{"compound": "LiSrBi", "space_group": "P63/mmc", "method": "DFT-HSE06", "magnetic moment [μ_B/atom]": 0.00}
{"compound": "CoLaO3", "space_group": "C2/c", "method": "r²SCAN+U", "magnetic moment [μ_B/atom]": 0.00, "measured": "CoLaO3 (perovskite, pseudocubic): saturation moment per atom = 0.7 μB (10 K, per Co, at 25 kOe in plane; epitaxial film, tensile-strained on SrTiO3/Si(100), SQUID magnetometry)"}
{"compound": "ClCs5S2", "space_group": "P21/c", "method": "DFT-HSE06", "theoretical bandgap energy [eV]": 3.05}
{"compound": "Cl8Li6V Suzuki phase", "method": "r²SCAN+U", "D_calc [g/cm3]": 2.31, "energy above the convex hull of competing phases [meV per atom]": -1, "measured": "density = 2.28 g/cm³ (powder)"}